Computed values

CdSnSbBi (R3m) / PBEsol / DOS within ~0.2 eV of EF 0.200 states/eV per atom / mean Fermi velocity ⟨vF⟩ 4.699 10⁵ m/s
MgZn₅O₆ (Cm) / rigid-ion Morse (force field) / GH 37.53 GPa / E_VRH 103.7 GPa
V3Al2N (P4132) / PBE / DOS within ~0.4 eV of EF 0.593 states/eV per atom
Mg₂GeO₄ (P-3m1) / PBE+U / calculated band gap 3.49 eV; vs measured: Mg2GeO4 (spinel, Fd-3m): optical gap 5.1 eV (film, spectroscopic ellipsometry)
LaOCl (P4/nmm) / PBEsol / bulk modulus B 80 GPa
As4Se4BrClI2, sheet, +2.25% uniaxial strain along a shortest lattice vector / PBEsol / direction-averaged hole mass mh (harmonic mean) 1.156 m₀ / E(ε) − E(0) 2.510 meV/atom / σ2D (uniaxial, tensile positive) 1.194 N/m
Zr₂TiSiO₈ (Cmmm), -2% uniaxial strain along [100] / PBEsol / calculated Eg (direct) 1.633 eV
SrV₂P₂O₁₀ (Fdd2) / PBE+U / E_f -2.82 eV per atom
Ba₂PbSnF₈ (P4mm) / PBE+D3 (remark: doubtful: it includes the strain energy of another functional's geometry) / E_f -3.12 eV per atom
TiW₂Si₂C₅ (R3m) / PBE / atomic volume 12.0 Å³ per atom
ScPb2BiO6 (Amm2), on the lattice of ScPb2TaO6 / PBE / average distance from each atom to its closest neighbor 2.123 Å / mean bond length between the Bi site and its 4 nearest neighbours 2.053 Å
Mo₂S₃Se (P3m1), -1.5% biaxial strain in the (0001) plane / PBEsol / direction-averaged hole mass mh (harmonic mean) 0.892 m₀
ScBiAl₂O₆ (R3), +1.6% uniaxial strain along [0001], other dimensions held / PBE0 (remark: doubtful: the step to a band edge, which was taken from another method's bands, may not hold here) / calculated Eg (direct) 5.185 eV
PbSrHfNbO₆ (F-43m), -0.5% biaxial strain in the (001) plane / PW91 / calculated band gap 0.00 eV
SnSi3 (P3m1) / GFN1-xTB (tight binding) / atomic volume 24.1 Å³ per atom
In₄Ga₄P₅As₃ (Cm), -0.8% uniaxial strain along [010] / SevenNet-l3i5 (machine-learned potential) / E(ε) − E(0) 0.447 meV/atom / uniaxial stress (tension positive) -0.724 GPa
Cd₂SSe (R-3m) / PBE / atomic volume 22.2 Å³ per atom
TaW₃S₇Se (P3m1), +1.5% biaxial strain in the (0001) plane / rev-vdW-DF2 / atomic volume 19.2 Å³ per atom
AuSb2GaTe5 (P-3m1), +4.5% shear strain between [0001] and [1-100] / rVV10 / DOS within ~0.4 eV of EF 0.472 states/eV per atom / E(ε) − E(0) 3.011 meV/atom / stress in shear 0.679 GPa
Mn₂GaAl₂Pb (P4mm), on the lattice of Mn2GaAl2Ge / r²SCAN+rVV10 / DOS within ~0.2 eV of EF 0.322 states/eV per atom / spin polarisation of the electronic states near the Fermi level -10.79 % / largest atomic spin magnetic moment 2.311 μ_B
tetragonal Ruddlesden-Popper Sr₃Hf₂O₇, at 10 GPa / HSE06 / calculated Eg (direct) 5.483 eV
NbZrO4 (Pc) / r²SCAN / DOS within ~0.4 eV of EF 0.426 states/eV per atom
cubic Laves phase LaAl₂ / PBE / E_f -0.51 eV per atom; vs measured: formation enthalpy -150.7 kJ/mol
GeSb₂S₄, isolated sheet, -1% biaxial strain in its plane / PBEsol (remark: doubtful) / electron affinity (EA) 4.80 eV
Ge₃Si₁₃ (Cm), +2% uniaxial strain along [100], other dimensions held / GFN1-xTB (tight binding) / average electron effective mass 0.37 m₀
Mo2SSe3, sheet, -1% uniaxial strain in its plane, at right angles to a shortest lattice vector / HSEsol / calculated Eg (direct) 2.171 eV
TiFeH2 (Cmmm), started as P2/m / PBE (remark: not the ground state) / DOS within ~0.2 eV of EF 0.673 states/eV per atom / spin polarisation of the electronic states near the Fermi level -8.18 % / largest atomic spin magnetic moment 0.456 μ_B / energy relative to the Cmmm phase 0.05 meV/atom
Ag₂LiScCl₆ (Fm-3m), at 6 GPa / PBEsol / direction-averaged hole mass mh (harmonic mean) 1.114 m₀
CaMnIrP₂ (I-4m2), on the lattice of CaMnCoP2 / PBEsol / average distance from each atom to its closest neighbor 2.399 Å / mean bond length between the Ir site and its 4 nearest neighbours 2.260 Å
ZrTa₄C₅ (R-3m), -3% biaxial strain in the (0001) plane / SevenNet-l3i5 (machine-learned potential) / atomic volume 11.2 Å³ per atom
Ge2SbInTe5 (P3m1) / HSEsol / calculated band gap 0.44 eV
LiFeP₂O₇ (P2₁), -2% uniaxial strain along [001] / PBE (remark: not the ground state; doubtful) / average electron effective mass 7.78 m₀